Calculated properties

## MoI₃(ads) → MoI₂(ads) + I(ads) on the Mo(321) surface
rev-vdW-DF2 results
transition-state Mo–I bond length for the bond being broken: 4.21 angstrom
imaginary frequency of the transition state (magnitude, rigid slab): 20 cm⁻¹
Bader charge on the adsorbate in the transition state (net): -1.15 e
zero-point energy correction to the forward activation energy: 0.00 eV

## surface step MoI₄* + Si* ⟶ MoI₃* + SiI* on tetragonal MoSi₂(112) terminated by Si
rev-vdW-DF2 results
remark: a lower path, on which other bonds change too, may exist
transition-state Mo–I bond length for the bond being broken: 5.22 angstrom
length of the forming I-Si bond in the transition state: 2.71 angstrom
imaginary frequency of the transition state (magnitude, rigid slab): 33 cm⁻¹
Bader charge on the adsorbate in the transition state (net): -0.69 e
zero-point energy correction to the forward activation energy: 0.00 eV